compound, space group, theory, result
tetragonal Cu2O (dicopper oxide), "I41/amd, no. 141", r²SCAN, mean Bader basin volume (Cu) 12.3 Å³; mean Bader basin volume (O) 10.2 Å³
tetragonal NbCuZn, "I4mm, no. 107", r²SCAN, mean Bader basin volume (Nb) 15.6 Å³; mean Bader basin volume (Cu) 13.8 Å³; mean Bader basin volume (Zn) 13.7 Å³
monoclinic SrMg3(P2O7)2, "P21/c, no. 14", r²SCAN, mean Bader basin volume (Sr) 17.2 Å³; mean Bader basin volume (Mg) 4.8 Å³; mean Bader basin volume (P) 2.8 Å³; mean Bader basin volume (O) 15.0 Å³
orthorhombic LaAs2 (lanthanum diarsenide), "Cmce, no. 64", r2SCAN+rVV10, mean Bader basin volume (La) 21.6 Å³; mean Bader basin volume (As) 26.5 Å³
trigonal K3LiPu2O9, "P-3m1, no. 164", r2SCAN+U, mean Bader basin volume (K) 17.7 Å³; mean Bader basin volume (Li) 3.5 Å³; mean Bader basin volume (Pu) 13.0 Å³; mean Bader basin volume (O) 15.0 Å³
tetragonal Mn4Pt15Zn, "P4/mmm, no. 123", r²SCAN, mean Bader basin volume (Mn) 9.5 Å³; mean Bader basin volume (Pt) 16.7 Å³; mean Bader basin volume (Zn) 9.8 Å³
hexagonal CoRu3, "P63/mmc, no. 194", r²SCAN, mean Bader basin volume (Co) 10.1 Å³; mean Bader basin volume (Ru) 13.7 Å³
Ca4Zn2Ga, R-3m, r²SCAN, mean Bader basin volume (Ca) 17.6 Å³; mean Bader basin volume (Zn) 43.9 Å³; mean Bader basin volume (Ga) 35.9 Å³
orthorhombic Y5BTe2, "Pbam, no. 55", r2SCAN+rVV10, mean Bader basin volume (Y) 21.0 Å³; mean Bader basin volume (B) 26.8 Å³; mean Bader basin volume (Te) 39.6 Å³
orthorhombic ZrAgZn14, "Amm2, no. 38", r²SCAN, mean Bader basin volume (Zr) 14.9 Å³; mean Bader basin volume (Ag) 18.5 Å³; mean Bader basin volume (Zn) 15.1 Å³
orthorhombic CoRhAs, "Pnma, no. 62", r²SCAN, mean Bader basin volume (Co) 10.2 Å³; mean Bader basin volume (Rh) 15.0 Å³; mean Bader basin volume (As) 13.6 Å³
Ni5Ga, C2/m, r²SCAN, mean Bader basin volume (Ni) 10.9 Å³; mean Bader basin volume (Ga) 10.9 Å³
hexagonal Sc3Co2ZnIn3, "P-6, no. 174", r²SCAN, mean Bader basin volume (Sc) 11.9 Å³; mean Bader basin volume (Co) 18.8 Å³; mean Bader basin volume (Zn) 22.0 Å³; mean Bader basin volume (In) 23.0 Å³
trigonal KThCu2P2, "P-3m1, no. 164", r²SCAN, mean Bader basin volume (K) 21.3 Å³; mean Bader basin volume (Th) 21.2 Å³; mean Bader basin volume (Cu) 16.4 Å³; mean Bader basin volume (P) 25.4 Å³
monoclinic MgMn10N8, "C2/m, no. 12", r²SCAN, mean Bader basin volume (Mg) 5.0 Å³; mean Bader basin volume (Mn) 10.3 Å³; mean Bader basin volume (N) 11.0 Å³
Tb2CuB8O16, P21/c, r2SCAN+U, mean Bader basin volume (Tb) 13.5 Å³; mean Bader basin volume (Cu) 9.2 Å³; mean Bader basin volume (B) 1.4 Å³; mean Bader basin volume (O) 13.6 Å³
Y8RhIn3, P63mc, r²SCAN, mean Bader basin volume (Y) 19.8 Å³; mean Bader basin volume (Rh) 41.1 Å³; mean Bader basin volume (In) 44.9 Å³
NbPt12Sn3, P4/mmm, r²SCAN, mean Bader basin volume (Nb) 11.5 Å³; mean Bader basin volume (Pt) 17.2 Å³; mean Bader basin volume (Sn) 13.8 Å³
orthorhombic Ba4Ir, "Fdd2, no. 43", r²SCAN, mean Bader basin volume (Ba) 52.5 Å³; mean Bader basin volume (Ir) 48.7 Å³
K2MgI2Br2, C2/m, r2SCAN+rVV10, mean Bader basin volume (K) 22.2 Å³; mean Bader basin volume (Mg) 6.5 Å³; mean Bader basin volume (I) 51.7 Å³; mean Bader basin volume (Br) 42.3 Å³
orthorhombic YCoIn4, "Pmma, no. 51", r²SCAN, mean Bader basin volume (Y) 18.1 Å³; mean Bader basin volume (Co) 16.1 Å³; mean Bader basin volume (In) 23.9 Å³
tetragonal TiNb2Mo, "P4/mmm, no. 123", r²SCAN, mean Bader basin volume (Ti) 12.7 Å³; mean Bader basin volume (Nb) 18.6 Å³; mean Bader basin volume (Mo) 18.6 Å³
K2NdP2S7, P21/c, r2SCAN+rVV10, mean Bader basin volume (K) 21.8 Å³; mean Bader basin volume (Nd) 19.0 Å³; mean Bader basin volume (P) 10.1 Å³; mean Bader basin volume (S) 31.0 Å³
triclinic CsKGeTe3, "P-1, no. 2", r2SCAN+rVV10, mean Bader basin volume (Cs) 40.8 Å³; mean Bader basin volume (K) 24.1 Å³; mean Bader basin volume (Ge) 20.8 Å³; mean Bader basin volume (Te) 53.3 Å³